Simulation summary

tetragonal CaV2Ga4 in I4/mmm was studied in DFT-PBEsol, where its elastic stiffness coefficient c33 equals 203.1 GPa, its elastic stiffness coefficient c44 equals 81.77 GPa, its Hill-averaged Poisson ratio equals 0.224, its isotropic aggregate VP equals 5.814 km/s, its transverse wave speed cT in a polycrystalline solid equals 3.469 km/s and its elastic Debye temperature θD equals 454.6 K. VFe2Pd2Pt4 in Cm was studied in DFT-r2SCAN (remark: doubtful), where its density ρ equals 14.85 g/cm3, its mean NN distance equals 2.628 Å, its unit-cell parameter a equals 11.37 Å, its unit cell dimension b equals 3.889 Å, its unit-cell parameter c equals 8.146 Å and its interaxial angle β in the conventional cell equals 134.1 °. Within BEEF-vdW, the (100) surface of V3Ga2 in P4/mbm (9.8 Å film) (remark: doubtful: it includes the strain energy of another functional's geometry) is found to have a surface energy γ of 2.25 J/m^2. orthorhombic Cd2ZnS2Te (100) in Imm2 (d_slab = 8.3 Å) was studied in DFT-r2SCAN, where its calculated energy band gap equals 1.87 eV. Cd_W in hexagonal WC (substitution level 1/18) was studied in OFR2 (remark: doubtful: it includes the strain energy of another functional's geometry), where its substitutional energy equals 5.87 eV. Within DFT-PBEsol, In_Sn in cubic Pt7Sn in Fm-3m (substitution level 1/4) is found to have a near-Fermi-level density of states (DOS, window half-width ≈ 0.4 eV) of 0.995 states/eV per atom. tetragonal HfTi4N4 (001) in I4/m (d_slab = 4.2 Å) was studied in r2SCAN+SOC (remark: doubtful), where its near-Fermi-level density of states (DOS, window half-width ≈ 0.2 eV) equals 0.458 states/eV per atom. Sr2Cu2Zn in Immm was studied in r2SCAN+SOC, where its near-Fermi-level density of states (DOS, window half-width ≈ 0.2 eV) equals 0.477 states/eV per atom. When Ta (bcc, Im-3m) is measured, the work function is 4.25 eV (thermal work function). bcc Ta (311) (d_slab = 5.4 Å) was studied in DFT-PBEsol, where its work function φ equals 3.88 eV. Within v2-sregTM, Bi substituting for Si in Co3Al3Si in R-3m (1 in 4) (remark: doubtful) is found to have a net μ_spin per cell of 5.319 μ_B. Within DFT-PBEsol, tetragonal Pt2PdNi6 in P4_2/mnm is found to have a near-Fermi-level density of states (DOS, window half-width ≈ 0.4 eV) of 1.457 states/eV per atom, a spin polarization near the Fermi level of -53.77 %, a Voigt–Reuss–Hill shear modulus of 95.85 GPa, a Hill Young's modulus EH of 253.1 GPa, an elastic stiffness coefficient c11 of 390.9 GPa and an elastic stiffness coefficient c12 of 120.0 GPa. Within DFT-r2SCAN, the (100) surface of Mg4PtCu in I422 (12.8 Å film) is found to have a mean NN distance of 2.657 Å, a slab thickness between the outermost nuclei of 11.59 Å and a minimum nearest-neighbour distance of 2.605 Å.